Computed values

- outward diffusion of H at the Si-terminated NiSi2(111) surface, the most weakly bound atom of an adsorbed layer of 9.8 H atoms/nm² (5 per cell), with the others left on the surface, from its most stable site up to 2.58 Å deep to that on the surface, no tunneling: BEEF-vdW + harmonic transition-state theory on rescaled rev-vdW-DF2 geometries and vibrations (remark: not checked against measurements) decimal logarithm of the rate constant k in reciprocal seconds at 200 °C 9.6, decimal logarithm of the rate constant k in reciprocal seconds at 300 °C 10.3, decimal logarithm of the rate constant k in reciprocal seconds at 400 °C 10.7